At the BEEF-vdW level, Hg4 S1 Se1 Te6 Zn4 [Cm] shows an energy of mixing from Zn2Hg2STe3 and Zn2Hg2SeTe3 in the R3m structure of -0.192 meV/atom.